| Formula | Symmetry | Theory | Result |
|---|---|---|---|
| Cu3PdO4 | Fmmm, #69 | r²SCAN+U | shear modulus 31 GPa; Young's modulus 88 GPa |
| SrMoFe | Cmcm, #63 | r2SCAN meta-GGA | density 4.66 g/cm³; energy above competing phases 200 meV/atom; cohesive energy 3.83 eV/atom; states at Fermi level 0.72 per eV per atom |